With r2SCAN-D4//PBE0-D3(BJ), we obtain for the gas-phase reaction FeCl2 → FeCl + Cl (remark: a ground state's spin is unsure) a bond dissociation enthalpy at 298 K of 471.4 kJ/mol. Calculations on the gas-phase reaction Cu(hfac)2(OMe2) → Cu(hfac)2 + Me2O (hfac: hexafluoroacetylacetonato) with PBE0-D3(BJ) (remark: this method missed its lab check) yield a bond dissociation enthalpy at 298 K of 48.2 kJ/mol and a reaction entropy at 298 K and 1 bar of 144 J/(mol K). With PBE0-D3(BJ), we obtain for the gas-phase reaction SiMe3(iPr-amd) → SiMe3 + iPr-amd (iPr-amd: N,N'-diisopropylacetamidinato) (remark: not checked against measurements) a bond dissociation enthalpy at 298 K of 364.7 kJ/mol and a reaction entropy at 298 K and 1 bar of 212 J/(mol K). With PBE0-D3(BJ), we obtain for the gas-phase reaction ZnH(iBu) → ZnH + iBu (remark: the same calculation in ωB97M-V missed its lab check) a bond dissociation enthalpy at 298 K of 277.0 kJ/mol and a reaction entropy at 298 K and 1 bar of 166 J/(mol K). With r2SCAN-D4//PBE0-D3(BJ), we obtain for the gas-phase reaction MoO2F2 → MoO2F + F a bond dissociation enthalpy at 298 K of 563.9 kJ/mol. Calculations on the gas-phase reaction GeCl3(OEt) → GeCl2(OEt) + Cl with r2SCAN-D4//PBE0-D3(BJ) yield a bond dissociation enthalpy at 298 K of 368.2 kJ/mol. With ωB97M(2)//PBE0-D3(BJ), we obtain for the gas-phase reaction Si(NMe2)3(NEtMe) → Si(NMe2)3 + NEtMe (remark: not checked against measurements) a bond dissociation enthalpy at 298 K of 420.5 kJ/mol. Calculations on the gas-phase reaction Hf(MeCp)(OH)3 → Hf(MeCp)(OH)2 + OH with PBE0-D3(BJ) (remark: not checked against measurements) yield a bond dissociation enthalpy at 298 K of 499.2 kJ/mol and a reaction entropy at 298 K and 1 bar of 157 J/(mol K).